## bare W(110) as against amorphous SiO₂ with 4.1 × 10¹⁴ OH/cm², initial uptake of (cyclopentadienyl)tris(dimethylamido)hafnium after the inhibitor benzenethiol (100 Pa; a layer with a one-molecule gap in each cell wherever it stays), p_precursor = 10 Pa
transition-state theory on r²SCAN+rVV10 (no better than guessing on published processes) results
remark: this method missed its lab check on sticking probabilities; first steps on ideal surfaces, not a film's selectivity; one patch of a glass that a learned potential made; the slab has a lower form; this approach missed its lab check on selectivity; uptake on W(110) may be too high
log10 of the relative uptake rate on W(110) versus SiO₂ at 150 °C: 0.0
log10 of the relative uptake rate on W(110) versus SiO₂ at 250 °C: -0.4
log10 of the relative uptake rate on W(110) versus SiO₂ at 350 °C: -1.9